Computed values

V₂ReCuAs₂ (No. 74) by LAK (remark: doubtful: it includes the strain energy of another functional's geometry) => formation energy referenced to the P4/nmm phases of VCuAs and VReAs -39.50 meV atom⁻¹